First-principles data

Fe3Co3Ga2 [Pmmm] by DFT (r2SCAN) => bulk modulus 174 GPa
LiMo2O6 [R3] by G0W0 from r²SCAN => narrowing of the bands at the Fermi level by G0W0 from r2SCAN 5 %, occupied bandwidth by G0W0 from r2SCAN 0.74 eV, quasiparticle weight Z at the Fermi level by G0W0 from r2SCAN 0.64
Mg7ZnO8 [Fm-3m] by hybrid DFT (HSE06) => formation energy -2.63 eV per atom
Li3Mn5Te8 [P-4m2] by DFT (r2SCAN) => magnetic moment 1.38 μB per atom
Co3AlO6 [R-3] by DFT (r2SCAN) => lattice thermal conductivity along a at 300 K by the Boltzmann equation in r2SCAN 51.58 W/(m K), lattice thermal conductivity along b at 300 K by the Boltzmann equation in r2SCAN 51.58 W/(m K), lattice thermal conductivity along c at 300 K by the Boltzmann equation in r2SCAN 49.62 W/(m K), free path beyond which half of the heat is carried at 300 K by the Boltzmann equation in r2SCAN 126.7 nm, mean lattice thermal conductivity with one isotope of each element at 300 K by the Boltzmann equation in r2SCAN 50.97 W/(m K), share of the heat-carrying phonons' scattering that is by four-phonon collisions at 300 K by the Boltzmann equation in r2SCAN 1.3 %
orthorhombic cesium tetraiodocadmate, no spin by r²SCAN+rVV10 => formation energy -1.34 eV per atom
Ba2PbGe2 [P4/mbm] by DFT (r2SCAN) => formation energy -0.61 eV per atom
barium pyrocarbonate [Pc] by hybrid DFT (HSE06) => calculated band gap 7.17 eV
Mg4VO5 [I4/mmm], temperature: 300 by Boltzmann equation in r²SCAN+U (remark: without scattering by spins) => mean lattice thermal conductivity in r2SCAN+U at 300 K 32.4 W/(m K), lattice thermal conductivity in its worst direction at 300 K by the Boltzmann equation in r2SCAN+U 23.78 W/(m K), ratio of the best direction's lattice thermal conductivity to the worst's at 300 K by the Boltzmann equation in r2SCAN+U 1.54
Sn4Ge4SeS7 [P2_1] by DFT (r2SCAN) => density-of-states mass of the electrons 0.64 mₑ, density-of-states mass of the holes 0.91 mₑ, electrons' least distance to the next band, among the states near their edge 0.01 eV, electron mass in the lightest direction 0.12 mₑ, electron mass in the heaviest direction 0.99 mₑ, electrons' distance to the next band at their edge 0.36 eV
Au3Sn4 [R-3m] by r²SCAN, from the Fermi surface => mean plasma frequency 6.22 eV
Tl3AsS3 [P2_13], temperature: 300 by Boltzmann equation in PET-MAD, on a structure that the potential relaxed and DFT didn't => mean lattice thermal conductivity at 300 K by the Boltzmann equation in a learned potential 0.32 W/(m K), lattice thermal conductivity in its best direction at 300 K by the Boltzmann equation in a learned potential 0.32 W/(m K), lattice thermal conductivity in its worst direction at 300 K by the Boltzmann equation in a learned potential 0.32 W/(m K), ratio of the best direction's lattice thermal conductivity to the worst's at 300 K by the Boltzmann equation in a learned potential 1.00, mean lattice thermal conductivity with one isotope of each element at 300 K by the Boltzmann equation in a learned potential 0.32 W/(m K), mean width of the phonons, as a share of their frequency, at 300 K by the Boltzmann equation in a learned potential 7.69 %
Sn(NH3)ICl [P-1] by rev-vdW-DF2 => volume 19.2 Å³ per atom
Ti4NbC3N2 [Immm] by DFT (r2SCAN) => spread of the superconducting gap over the Fermi surface in r2SCAN, with any correction for spin-orbit coupling 73 %, London penetration depth without defects in r2SCAN, with any correction for spin-orbit coupling 45 nm, coherence length without defects in r2SCAN, with any correction for spin-orbit coupling 83 nm, product of λ and the phonons' mean square energy in r2SCAN, with any correction for spin-orbit coupling 1348 meV², logarithmic mean energy of the phonons that couple 38.2 meV
ZrRuRhAl [P4/nmm] by DFT (r2SCAN) => formation energy -0.97 eV per atom
SrNiCo2O6 [Cmcm] by r²SCAN+U => density 5.06 g/cm³, energy above competing phases -26 meV/atom